reaction Mo(Cp)* + O* → Mo* + cyclo[CH(O)CHCHCHCH]* on Mo(111) by harmonic transition-state theory on r²SCAN+rVV10//rev-vdW-DF2 (remark: the same calculation in rev-vdW-DF2 missed its lab check on barriers; a lower path, on which other bonds change too, may exist; only an estimate, as no saddle converged) => log10 of the forward rate coefficient in s⁻¹ per surface site at 200 °C, for unit coverages of the reactants -25.2, log10 of the forward rate coefficient in s⁻¹ per surface site at 300 °C, for unit coverages of the reactants -18.5, log10 of the forward rate coefficient in s⁻¹ per surface site at 400 °C, for unit coverages of the reactants -13.9, log10 of the backward rate constant in site⁻¹ s⁻¹ at 300 °C and unit coverages 0.4